{"compound": "Ta₃NbMn₂", "system": "(110)-oriented film, around 9 Å thick, {110} surface in the parent cubic setting, substitutional Re on the outermost Mn sites", "method": "r2SCAN", "density of states within about 0.2 eV of the Fermi level [states/eV per atom]": 0.788}
{"compound": "Sc5Ru4In", "space_group": "P4/mmm", "system": "(101) surface, 9.4 Å film", "method": "N12", "density of states within about 0.2 eV of the Fermi level [states/eV per atom]": 0.875}
{"compound": "(001)-oriented Ca₂Ni surface", "space_group": "Cmcm", "system": "9.9 Å thick", "method": "HSE06", "density of states within about 0.2 eV of the Fermi level [states/eV per atom]": 0.535}
{"compound": "(10-11)-oriented Ca₄Pt₂Pd surface", "space_group": "R-3m", "system": "8.3 Å thick", "method": "PBEsol", "density of states within about 0.2 eV of the Fermi level [states/eV per atom]": 0.477}
{"compound": "(11-20)-oriented SrPdGa₂ surface", "space_group": "R-3m", "system": "4.3 Å thick", "method": "r2SCAN", "density of states within about 0.2 eV of the Fermi level [states/eV per atom]": 0.533}
{"compound": "BaHg₂", "space_group": "Imma", "method": "r2SCAN", "density of states within about 0.2 eV of the Fermi level [states/eV per atom]": 0.682}
{"compound": "(010)-oriented Sr₂PtZn surface", "space_group": "Amm2", "system": "4.4 Å thick", "method": "r2SCAN-L", "remark": "doubtful", "density of states within about 0.2 eV of the Fermi level [states/eV per atom]": 0.518}
{"compound": "InSnBi", "space_group": "P3m1", "method": "PBEsol", "density of states within about 0.2 eV of the Fermi level [states/eV per atom]": 0.530, "mean Fermi velocity [10⁵ m/s]": 10.86}
{"compound": "TiTaWAl", "space_group": "P4mm", "system": "(110) surface, 6.9 Å film", "method": "LDA", "density of states within about 0.2 eV of the Fermi level [states/eV per atom]": 1.049}
{"compound": "(111)-oriented Cs₂BiF₆ surface", "space_group": "Fm-3m", "system": "16.1 Å thick", "method": "r2SCAN", "remark": "doubtful: the average over energy may be far from the value at the Fermi level itself, and can even change the other way", "density of states within about 0.2 eV of the Fermi level [states/eV per atom]": 0.547}
{"compound": "Pd3Ge4", "space_group": "R-3m", "method": "LDA", "density of states within about 0.2 eV of the Fermi level [states/eV per atom]": 0.390}
{"compound": "Zr₃NbTe₈", "space_group": "R-3m", "system": "two-dimensional structure, 2 layers thick", "method": "r2SCAN", "remark": "doubtful", "density of states within about 0.2 eV of the Fermi level [states/eV per atom]": 0.255}
{"compound": "Cr3Al4", "space_group": "I4/mmm", "system": "(100) surface, 6.0 Å film", "method": "PBEsol", "remark": "doubtful: the cells may be in different spin or electronic states, so their differences needn't come from the stated change", "density of states within about 0.2 eV of the Fermi level [states/eV per atom]": 0.597, "spin polarisation near the Fermi level [%]": -1.83}
{"compound": "ZrCu2Ga", "space_group": "Fm-3m", "system": "(110) surface, 8.7 Å film", "method": "PBEsol", "density of states within about 0.2 eV of the Fermi level [states/eV per atom]": 0.452}
{"compound": "(010)-oriented Sr₂AuCu surface", "space_group": "P2₁/m", "system": "8.9 Å thick", "method": "HSEsol+SOC", "density of states within about 0.2 eV of the Fermi level [states/eV per atom]": 0.389}
{"compound": "(100)-oriented Ir₄CuGa₃ surface", "space_group": "I4/mmm", "system": "8.5 Å thick", "method": "HSE06", "density of states within about 0.2 eV of the Fermi level [states/eV per atom]": 0.345}
{"compound": "(11-20)-oriented ScPt₄Al₃ surface", "space_group": "R-3m", "system": "6.4 Å thick", "method": "HSE06", "density of states within about 0.2 eV of the Fermi level [states/eV per atom]": 0.368}
{"compound": "Pd5Au7", "system": "(100) film, about 13 Å thick ({10-12} on the underlying hexagonal axes), with Ni for the outermost Au", "method": "HSE06", "density of states within about 0.2 eV of the Fermi level [states/eV per atom]": 0.303, "spin polarisation near the Fermi level [%]": -5.94, "largest spin moment on one atom [μB]": 1.037}
{"compound": "(11-20)-oriented Hf₃ZrC₂N₂ surface", "space_group": "R3m", "system": "6.5 Å thick", "method": "HISS", "density of states within about 0.2 eV of the Fermi level [states/eV per atom]": 0.379}
{"compound": "HfW3C4", "space_group": "C2/m", "method": "HSEsol+SOC", "density of states within about 0.2 eV of the Fermi level [states/eV per atom]": 0.262}
{"compound": "(100)-oriented LaSb₂ surface", "space_group": "P4/nmm", "system": "4.5 Å thick", "method": "PBEsol", "remark": "doubtful", "density of states within about 0.2 eV of the Fermi level [states/eV per atom]": 0.468}
{"compound": "(110)-oriented CaMgAu₂ surface", "space_group": "P4/mmm", "system": "12.1 Å thick", "method": "PBEsol", "remark": "doubtful", "density of states within about 0.2 eV of the Fermi level [states/eV per atom]": 0.516}
{"compound": "Zr3AuC", "space_group": "Cmcm", "system": "(110) surface, 12.9 Å film", "method": "vdW-DF3-opt2", "density of states within about 0.2 eV of the Fermi level [states/eV per atom]": 0.733}
{"compound": "Zr₃In", "system": "(0001)-oriented film, thickness of about 10 Å, with substitution of the outermost In by Al", "method": "HSE06", "density of states within about 0.2 eV of the Fermi level [states/eV per atom]": 1.059}
{"compound": "V₇Sn", "space_group": "I4/mmm", "method": "vdW-DF3-opt1", "density of states within about 0.2 eV of the Fermi level [states/eV per atom]": 1.330}
{"compound": "(110)-oriented Ti₃RuPd₄ surface", "space_group": "P4/mmm", "system": "6.7 Å thick", "method": "PBEsol", "density of states within about 0.2 eV of the Fermi level [states/eV per atom]": 0.918}
{"compound": "(100)-oriented Ir₈Rh surface", "space_group": "I4/mmm", "system": "4.1 Å thick", "method": "HSE06", "density of states within about 0.2 eV of the Fermi level [states/eV per atom]": 1.059}
{"compound": "(100)-oriented Ag₄Zn surface", "space_group": "C2/m", "system": "9.5 Å thick", "method": "AM05", "density of states within about 0.2 eV of the Fermi level [states/eV per atom]": 0.284}
{"compound": "Fe₂Al", "system": "(0001)-oriented film, slab thickness ca. 10 Å, Miller indices {111} referred to the underlying cubic lattice", "method": "WC", "density of states within about 0.2 eV of the Fermi level [states/eV per atom]": 0.520, "spin polarisation near the Fermi level [%]": -16.86, "largest spin moment on one atom [μB]": 2.518}
{"compound": "V4SnC2Se", "space_group": "P-6m2", "method": "PBEsol", "density of states within about 0.2 eV of the Fermi level [states/eV per atom]": 0.729, "shear modulus (Hill average) [GPa]": 94.50, "Young's modulus (Hill average) [GPa]": 240.5, "elastic constant C11 [GPa]": 287.6, "elastic constant C12 [GPa]": 87.71, "elastic constant C13 [GPa]": 136.1}
{"compound": "ZrTiMn₄", "system": "(10-10)-oriented film, ≈12-Å-thick layer", "method": "HSEsol", "density of states within about 0.2 eV of the Fermi level [states/eV per atom]": 0.603}
{"compound": "MgIrAgIn", "space_group": "F-43m", "system": "(110) surface, 4.6 Å film", "method": "HSE06", "density of states within about 0.2 eV of the Fermi level [states/eV per atom]": 0.433}